First-principles data

formula & space group & method & result \\
\hline
strontium calcium manganese bromide (SrCa2MnBr8) & P2/m & r²SCAN+U+rVV10 & electron density of states mass 3.2 m_e; effective density of conduction states at 300 K 1.5e+20 per cm³; distance to the next conduction band of its spin 0.02 eV; hole mass 9.0 m_e; hole density of states mass 10 m_e; effective density of valence states at 300 K 7.9e+20 per cm³ \\
cesium magnesium mercury arsenide (CsMg2Hg2As3) & P-4m2 & r²SCAN+rVV10 & electron density of states mass 0.10 m_e; effective density of conduction states at 300 K 8.1e+17 per cm³; distance to the next conduction band 0.43 eV; hole mass 1.1 m_e; hole density of states mass 2.4 m_e; effective density of valence states at 300 K 9.3e+19 per cm³ \\
CdGe2Na4Se6 & C2 & DFT (r2SCAN) & electron density of states mass 1.4 m_e; effective density of conduction states at 300 K 4.1e+19 per cm³; distance to the next conduction band 0.73 eV; hole mass 2.6 m_e; hole density of states mass 4.2 m_e; effective density of valence states at 300 K 2.2e+20 per cm³ \\
C20H14N2O8 & P-1 & r²SCAN+rVV10 & electron density of states mass 7.8 m_e; effective density of conduction states at 300 K 5.5e+20 per cm³; distance to the next conduction band 1.52 eV; hole mass 15 m_e; hole density of states mass 14 m_e; effective density of valence states at 300 K 1.4e+21 per cm³ \\
gadolinium terbium silver selenide (GdTbAg2Se4) & Cmm2 & DFT (r2SCAN) & electron density of states mass 0.38 m_e; effective density of conduction states at 300 K 5.8e+18 per cm³; distance to the next conduction band of its spin 0.26 eV; hole mass 0.61 m_e; hole density of states mass 0.59 m_e; effective density of valence states at 300 K 1.1e+19 per cm³ \\
silver niobium oxide (Ag3NbO4) & Pmn21 & DFT (r2SCAN) & electron density of states mass 1.6 m_e; effective density of conduction states at 300 K 5e+19 per cm³; distance to the next conduction band 1.58 eV; hole mass 2.7 m_e; hole density of states mass 4.6 m_e; effective density of valence states at 300 K 2.5e+20 per cm³ \\
barium lanthanum molybdenum oxide (Ba2LaMoO6) & P21/c & r²SCAN+U & electron density of states mass 0.86 m_e; effective density of conduction states at 300 K 2e+19 per cm³; distance to the next conduction band of its spin 0.00 eV; distance to the conduction bottom of the other spin 0.48 eV; hole mass 5.3 m_e; hole density of states mass 8.0 m_e \\
C4H5ON2Br & P-1 & r²SCAN+rVV10 & electron density of states mass 6.7 m_e; effective density of conduction states at 300 K 4.4e+20 per cm³; distance to the next conduction band 0.04 eV; hole mass 3.5 m_e; hole density of states mass 3.5 m_e; effective density of valence states at 300 K 1.6e+20 per cm³ \\
AcCmV2O8 & I-4m2 & DFT (r2SCAN) & electron density of states mass 0.74 m_e; effective density of conduction states at 300 K 1.6e+19 per cm³; distance to the next conduction band of its spin 0.55 eV; distance to the conduction bottom of the other spin 0.10 eV; hole mass 5.6 m_e; hole density of states mass 5.0 m_e \\
barium nickel fluoride (Ba2Ni3F10) & C2/m & r²SCAN+U & electron density of states mass 9.5 m_e; effective density of conduction states at 300 K 7.4e+20 per cm³; distance to the next conduction band of its spin 0.00 eV; hole mass 7.1 m_e; hole density of states mass 7.3 m_e; effective density of valence states at 300 K 4.9e+20 per cm³ \\
P2S8SrU & P42/mbc & r²SCAN+rVV10 & electron density of states mass 6.9 m_e; effective density of conduction states at 300 K 4.6e+20 per cm³; distance to the next conduction band of its spin 0.00 eV; distance to the conduction bottom of the other spin 0.89 eV; hole mass 15 m_e; hole density of states mass 7.2 m_e \\
BrMoNdO4 & P-1 & DFT (r2SCAN) & electron density of states mass 1.4 m_e; effective density of conduction states at 300 K 4.2e+19 per cm³; distance to the next conduction band 0.29 eV; hole mass 1.7 m_e; hole density of states mass 5.9 m_e; effective density of valence states at 300 K 3.6e+20 per cm³ \\
α-Li4O8P2Zn & - & DFT (r2SCAN) & electron density of states mass 0.63 m_e; effective density of conduction states at 300 K 1.3e+19 per cm³; distance to the next conduction band 0.99 eV; hole mass 9.2 m_e; hole density of states mass 12 m_e; effective density of valence states at 300 K 1.1e+21 per cm³ \\
TlHg2AlCl4 & P1 & r²SCAN+rVV10 & electron density of states mass 1.0 m_e; effective density of conduction states at 300 K 2.6e+19 per cm³; distance to the next conduction band 0.68 eV; hole mass 0.61 m_e; hole density of states mass 1.1 m_e; effective density of valence states at 300 K 2.9e+19 per cm³ \\
BaLa2S4 & Cmcm & r²SCAN+rVV10 & electron density of states mass 0.75 m_e; effective density of conduction states at 300 K 1.6e+19 per cm³; distance to the next conduction band 0.08 eV; hole mass 2.0 m_e; hole density of states mass 4.1 m_e; effective density of valence states at 300 K 2e+20 per cm³ \\
Ba4In2Te2Se5 & P4/mbm & r²SCAN+rVV10 & electron density of states mass 6.5 m_e; effective density of conduction states at 300 K 4.2e+20 per cm³; distance to the next conduction band 0.00 eV; hole mass 1.3 m_e; hole density of states mass 4.7 m_e; effective density of valence states at 300 K 2.6e+20 per cm³ \\
Ca6O17P4Sr & R-3m & DFT (r2SCAN) & electron density of states mass 0.62 m_e; effective density of conduction states at 300 K 1.2e+19 per cm³; distance to the next conduction band 1.12 eV; hole mass 15 m_e; hole density of states mass 26 m_e; effective density of valence states at 300 K 3.4e+21 per cm³ \\
thallium lanthanum thulium selenide (Tl3LaTm2Se6) & C2/m & r²SCAN+rVV10 & electron density of states mass 2.4 m_e; effective density of conduction states at 300 K 9.6e+19 per cm³; distance to the next conduction band 0.01 eV; hole mass 0.31 m_e; hole density of states mass 0.33 m_e; effective density of valence states at 300 K 4.8e+18 per cm³ \\
rock-salt rubidium bromide & - & r²SCAN+rVV10 & electron density of states mass 0.38 m_e; effective density of conduction states at 300 K 5.8e+18 per cm³; distance to the next conduction band 2.76 eV; hole mass 3.0 m_e; hole density of states mass 6.8 m_e; effective density of valence states at 300 K 4.4e+20 per cm³ \\
strontium copper sulfide (Sr2Cu2S3) & C2/m & DFT (r2SCAN) & electron density of states mass 0.37 m_e; effective density of conduction states at 300 K 5.7e+18 per cm³; distance to the next conduction band 0.42 eV; hole mass 1.2 m_e; hole density of states mass 3.2 m_e; effective density of valence states at 300 K 1.4e+20 per cm³ \\
francium copper bromide (FrCuBr3) & I4/mmm & r²SCAN+rVV10 & electron density of states mass 2.2 m_e; effective density of conduction states at 300 K 8.2e+19 per cm³; distance to the next conduction band 3.77 eV; hole mass 0.35 m_e; hole density of states mass 1.7 m_e; effective density of valence states at 300 K 5.7e+19 per cm³ \\
HfSbH & P-6m2 & DFT (r2SCAN) & electron density of states mass 0.68 m_e; effective density of conduction states at 300 K 1.4e+19 per cm³; distance to the next conduction band 0.00 eV; hole mass 0.030 m_e; hole density of states mass 0.065 m_e; effective density of valence states at 300 K 4.1e+17 per cm³ \\
AlCaFGe & P4/nmm & DFT (r2SCAN) & electron density of states mass 0.49 m_e; effective density of conduction states at 300 K 8.7e+18 per cm³; distance to the next conduction band 0.06 eV; hole mass 0.33 m_e; hole density of states mass 4.7 m_e; effective density of valence states at 300 K 2.6e+20 per cm³ \\
potassium cerium hafnium sulfide (K2Ce2HfS6) & C2/m & r²SCAN+rVV10 & electron density of states mass 0.83 m_e; effective density of conduction states at 300 K 1.9e+19 per cm³; distance to the next conduction band of its spin 0.20 eV; distance to the conduction bottom of the other spin 0.13 eV; hole mass 42 m_e; hole density of states mass 13 m_e \\
copper cobalt bromide (Cu2CoBr4) & I-42m & r²SCAN+U+rVV10 & electron density of states mass 7.1 m_e; effective density of conduction states at 300 K 4.8e+20 per cm³; distance to the next conduction band of its spin 0.00 eV; hole mass 4.8 m_e; hole density of states mass 8.1 m_e; effective density of valence states at 300 K 5.8e+20 per cm³ \\
Rb3Se3TeV & R3m & r²SCAN+rVV10 & electron density of states mass 2.5 m_e; effective density of conduction states at 300 K 1e+20 per cm³; distance to the next conduction band 0.00 eV; hole mass 2.1 m_e; hole density of states mass 2.2 m_e; effective density of valence states at 300 K 8.1e+19 per cm³ \\
BeCaO5Te & C2/c & DFT (r2SCAN) & electron density of states mass 0.60 m_e; effective density of conduction states at 300 K 1.2e+19 per cm³; distance to the next conduction band 1.85 eV; hole mass 2.6 m_e; hole density of states mass 2.6 m_e; effective density of valence states at 300 K 1.1e+20 per cm³ \\
sodium cadmium cobalt oxide (Na3Cd2CoO6) & C2/m & r²SCAN+U & electron density of states mass 10 m_e; effective density of conduction states at 300 K 8.3e+20 per cm³; distance to the next conduction band of its spin 1.51 eV; hole mass 4.2 m_e; hole density of states mass 6.7 m_e; effective density of valence states at 300 K 4.3e+20 per cm³ \\
O3PdTe & C2/m & r²SCAN+rVV10 & electron density of states mass 4.4 m_e; effective density of conduction states at 300 K 2.3e+20 per cm³; distance to the next conduction band 0.10 eV; hole mass 1.9 m_e; hole density of states mass 5.3 m_e; effective density of valence states at 300 K 3.1e+20 per cm³ \\
AsHRa & R3m & r²SCAN+rVV10 & electron density of states mass 1.1 m_e; effective density of conduction states at 300 K 3.1e+19 per cm³; distance to the next conduction band 2.76 eV; hole mass 0.52 m_e; hole density of states mass 0.91 m_e; effective density of valence states at 300 K 2.2e+19 per cm³ \\
barium cerium oxide (Ba2Ce2O5) & C2/m & r²SCAN+U & electron density of states mass 1.3 m_e; effective density of conduction states at 300 K 3.6e+19 per cm³; distance to the next conduction band of its spin 0.31 eV; hole density of states mass 23 m_e; effective density of valence states at 300 K 2.7e+21 per cm³; distance to the next valence band of its spin 0.00 eV \\
LaTiO2N & P21 & DFT (r2SCAN) & electron density of states mass 2.2 m_e; effective density of conduction states at 300 K 8.4e+19 per cm³; distance to the next conduction band 0.14 eV; hole mass 1.3 m_e; hole density of states mass 2.9 m_e; effective density of valence states at 300 K 1.2e+20 per cm³ \\